LAK with a full core hole on r2SCAN geometries gives an O atom (of a hydroxyl; neighbours Ga at 1.93 Å (which has 4 O), Zn at 2.18 Å (4 O); H at 0.975 Å; 0.98 Å from the defect) at interstitial H (charge +1; as a hydroxyl; nearest metals Ga at 2.4 Å, Zn at 2.5 Å, Zn at 2.7 Å, Zn at 2.7 Å and Zn at 3.2 Å) in a-InGaZnO4 at a low density of 4.75 g/cm³ (remark: such values missed their lab check; a learned potential made the glass) a shift in the O K-edge absorption threshold with respect to the same atom without the defect of 1.55 eV and an O K-edge XAS centroid shift vs. the same atom in the defect-free structure of 0.71 eV.